DFT results

We ran sX-LDA on C14H12N2O4 (space group P-1) (at 3 GPa) and found that its calculated bandgap is 3.11 eV.
When Ga$_{2}$BN$_{3}$ (space group Imm2, no. 44) (at 10 GPa) is calculated with GW (G0W0 from HSE06), the calculated bandgap is 4.54 eV.
We ran PET-MAD-S 1.6 (machine-learned potential) on Sr$_{5}$Ga$_{5}$Pb (space group P-6m2, no. 187) and found that its polycrystalline shear modulus in the Voigt-Reuss-Hill approximation is 23.81 GPa, its E$_{VRH}$ is 58.87 GPa, its elastic stiffness constant C$_{11}$ is 65.12 GPa, its elastic stiffness constant C$_{12}$ is 21.99 GPa, its elastic stiffness constant C$_{13}$ is 20.46 GPa and its elastic stiffness constant C$_{33}$ is 79.74 GPa.
When Ga$_{2}$InB$_{3}$N$_{6}$ (space group P-62m, no. 189) is calculated with r2SCAN+D3(BJ), the cell volume per atom is 13.4 A^3/atom.
When Cu$_{4}$MgCd$_{3}$Bi$_{4}$ (space group P-43m, no. 215) is calculated with LDA, the cell volume per atom is 21.4 A^3/atom.
We ran rVV10 on 3R-Ta2CS2 (space group R-3m) (+1% biaxial strain in the (0001) plane) and found that its cell volume per atom is 16.5 A^3/atom.
When Mg$_{2}$ZrGeO$_{6}$ (space group R3, no. 146) is calculated with HSE06, the formation enthalpy is -2.73 eV/atom.
We ran PET-OMat-S (machine-learned potential) on Cd2Hg2SSe2Te (space group Amm2) and found that its K$_{0}$ is 41 GPa.
We ran LDA on Cr$_{2}$NiCu (space group P4/mmm, no. 123) and found that its net magnetic moment μ is 0.00 μB/atom.
We ran PET-OMAD-S (machine-learned potential) on Sb$_{2}$O$_{2}$Se (space group Immm, no. 71) (at 2 GPa) and found that its cell volume per atom is 19.9 A^3/atom.
When Au$_{12}$Zn$_{3}$Cu (space group Im-3m, no. 229) (-2.4% biaxial strain in the (001) plane) is calculated with r2SCAN, the average in-plane normal stress (+ tensile, − compressive) is -2.253 GPa.
When Al$_{3}$N$_{2}$P (space group Cmc2$_{1}$, no. 36) is calculated with PET-OMAD-S (machine-learned potential), the formation enthalpy is -1.06 eV/atom.
We ran GAM on MgGeIn$_{2}$Sb$_{2}$O$_{8}$ (space group Cm, no. 8) (remark: doubtful) and found that its conduction-band effective mass is 1.16 m₀.
When MoPd$_{3}$Rh$_{5}$ (space group Imm2, no. 44) is calculated with HSE06, the DOS near E$_{F}$ (about ±0.2 eV) is 0.654 states/eV per atom.
We ran HSE06 on LiCd2GaTe4 (space group I-4) and found that its calculated lowest direct band-gap energy E$_{dir}$ is 1.847 eV and its harmonic mean of the directional hole effective masses is 0.306 m₀.
We ran HSE06 on strontium hafnium oxide (space group Cmcm, no. 63) (-1% uniaxial strain along [100]) and found that its cell volume per atom is 20.8 A^3/atom.